{"formula": "normal Si-N bond in the near-interface region of Si3N4 on the polar faces of Al0.25Ga0.75N", "case": "1.1 Å into the amorphous Si3N4 from interface 2, the N face, (000-1), of Al0.25Ga0.75N against Si3N4, total charge 0, reaction: among the atoms of Si-N + a free H atom, a step that forms N-H", "xc": "HISS", "remark": "one path at one site in one model; a more direct path may be much lower; an end point may not be fully relaxed; more than one step, with one saddle converged; not checked against measurements", "relative energy of the transition state, referenced to the neutral site plus a free H atom [eV]": -0.11}
{"formula": "oxygen vacancy near the a-La2O3/a-SiO2 interface", "case": "1.2 Å into the amorphous SiO2 from interface 1, total charge 0, reaction: Si-Si + a free H atom → Si• + H-Si, or a bridge of H", "xc": "RPBE", "remark": "one path at one site in one model; may include a change elsewhere in the stack; not checked against measurements", "relative energy of the transition state, referenced to the neutral site plus a free H atom [eV]": 0.09, "E_final (ref. neutral site + isolated H atom) [eV]": -1.01}
{"formula": "O vacancy near the SiO2/4H-SiC interface on the polar basal-plane faces", "case": "3.1 Å into the amorphous SiO2 from interface 1, the Si face, (0001), of 4H-SiC against SiO2, total charge 0, reaction: Si-Si + a free H atom → Si• + H-Si, or a bridge of H", "xc": "RPBE", "remark": "one path at one site in one model; not checked against measurements", "relative energy of the transition state, referenced to the neutral site plus a free H atom [eV]": 0.92, "E_final (ref. neutral site + isolated H atom) [eV]": -0.80}